Calculated properties

Formula & Space group & Method & Formation energy of the most stable exchange antisite pair [eV] \\
\hline
RaHfS3 & I4/mcm & r2SCAN+rVV10 & 5.67 \\